DFT results

| Crystal | Functional | Remark | Δ_rE for separately adsorbed species [eV] |
|---|---|---|---|
| CH3CH* dissociation to CH2CH* + H* at the (10-11) surface of ruthenium | optB88-vdW//rev-vdW-DF2 | not checked against measurements | -0.19 |
| CH3CH2C(O)CCCHCHCH* dissociation to CH3CH2C(O)CCCHCHC* + H* at the (321) surface of molybdenum | rev-vdW-DF2 | not checked against measurements | -0.54 |